First-principles data

We ran WC on AgCu5 [Cmmm, no. 65] and found that its DOS near EF (about ±0.2 eV) is 0.303 states/eV per atom. When Au2Al [I4/mcm, no. 140] (in the Au2In lattice) is calculated with DFT-PBEsol (remark: doubtful), the DOS near EF (about ±0.2 eV) is 0.333 states/eV per atom. When TiCr5 [C2/m, no. 12] (in the TiV5 lattice) is calculated with DFT-PBEsol, the DOS near EF (about ±0.2 eV) is 0.798 states/eV per atom. We ran SCAN on ZrTaSn [P4/nmm, no. 129] and found that its DOS near EF (about ±0.2 eV) is 0.477 states/eV per atom. When PtCoO2 [R-3m, no. 166] is calculated with DFT-PBEsol (remark: doubtful: the average over energy may be far from the value at the Fermi level itself, and can even change the other way), the DOS near EF (about ±0.2 eV) is 0.170 states/eV per atom. We ran optB88-vdW on HfTaGa [Fmmm, no. 69] and found that its DOS near EF (about ±0.2 eV) is 0.385 states/eV per atom. We ran AM05 on CuS2 [Pnnm] and found that its DOS near EF (about ±0.2 eV) is 0.416 states/eV per atom. We ran HSE12 on Ti2AlCu [P4/mmm, no. 123] (remark: doubtful: a missing or small moment may come from starting with too little spin, or none) and found that its DOS near EF (about ±0.2 eV) is 0.771 states/eV per atom and its average Fermi velocity is 3.168 10⁵ m/s. We ran optB88-vdW on PdIrGe [P63mc] and found that its DOS near EF (about ±0.2 eV) is 0.443 states/eV per atom. When Ni5Tl [Cmmm] is calculated with DFT-PBEsol, the DOS near EF (about ±0.2 eV) is 1.452 states/eV per atom, the spin polarisation of the electronic states near the Fermi level is -52.06 %, the Hill-averaged shear modulus GH is 65.81 GPa, the E_Hill is 176.6 GPa, the maximum local spin moment is 0.335 μB and the Poisson's ratio (Voigt–Reuss–Hill average) is 0.342. When HfGeTe [P4/nmm, no. 129] is calculated with DFT (LDA), the DOS near EF (about ±0.2 eV) is 0.209 states/eV per atom. We ran DFT (LDA) on V3Re [Fm-3m, no. 225] and found that its DOS near EF (about ±0.2 eV) is 0.863 states/eV per atom and its average Fermi velocity is 5.147 10⁵ m/s.